MACE-MPA-0 (machine-learned potential) run on InAl₅N₃P₃ (space group P3m1, #156), point defect Si_N (site 1 of 3), substitution level 1/12 finished: substitution energy = 4.4 eV
MACE-MPA-0+D3(BJ) (machine-learned potential) run on alpha-technetium trichloride, point defect Ru_Tc, substitution level 1/6 finished: substitution energy = 1.1 eV
HSE06 hybrid DFT run on MgZnRhO₄ (space group Imma, #74), point defect In_Zn, substitution level 1/4 finished: substitution energy = -0.5 eV
HSE06 hybrid DFT run on tetragonal PTO, point defect As_O (1-fold site), substitution level 1/18 finished: substitution energy = 6.1 eV
MACE-MPA-0 (machine-learned potential) run on MnZnGa2 (space group P4/mmm), Mg substituting for Mn, 1 in 8 finished: substitution energy = 0.4 eV
DFT (PBEsol) run on AgAlSiSe4 (space group I-4), Mn substituting for Ag, 1 in 5 finished: substitution energy = 0.9 eV
SevenNet-l3i5 (machine-learned potential) run on CoAuSn₆ (space group R3̄, #148), point defect Al_Co, substitution level 1/4 finished: substitution energy = 0.7 eV
rMS-RPBEl run on WC-type molybdenum monocarbide, point defect Ni_Mo, substitution level 1/18 (remark: doubtful: it includes the strain energy of another functional's geometry) finished: substitution energy = 3.2 eV
MACE-MPA-0 (machine-learned potential) run on zinc tin antimonide (space group I4̄2d, #122), vanadium incorporated on the Sn sublattice, substitution level 1/8 finished: substitution energy = 1.6 eV
HSE06 hybrid DFT run on Cd₄ZnSeTe₄ (space group I4̄m2, #119), point defect In_Cd (next to 4 Te), substitution level 1/20 (remark: doubtful: it includes the strain energy of another functional's geometry) finished: substitution energy = 1.3 eV
PET-OMat-S (machine-learned potential) run on anti-CdI2-type tantalum hemicarbide, point defect Rh_Ta, substitution level 1/18 finished: substitution energy = 1.4 eV
PET-OMat-S (machine-learned potential) run on NbNi₃Se₄ (space group P4̄3m, #215), point defect Pt_Ni, substitution level 1/12 finished: substitution energy = 0.1 eV
optPBE-vdW run on L12 VCo₃, point defect Ag_Co, substitution level 1/24 finished: substitution energy = 2.0 eV
r²SCAN+rVV10 run on Pt3Al (space group P4/mbm), W substituting for Pt (site 3 of 3), 1 in 24 finished: substitution energy = 1.4 eV
r²SCAN+D3(BJ)-ATM run on Sr₂CuGa (space group R3m, #160), point defect Na_Sr (site 1 of 2), substitution level 1/14 (remark: doubtful: it includes the strain energy of another functional's geometry) finished: substitution energy = 0.8 eV
PET-OMAD-S (machine-learned potential) run on Sn₂Ge₄SeTe₅ (space group P3m1, #156), point defect Sb_Sn (3-fold site), substitution level 1/6 finished: substitution energy = 0.6 eV